Calculated properties

When a sheet of SnZnSe2 (P63mc) (2 layers) is calculated with r²SCAN-L, the computed bandgap is 0.75 eV.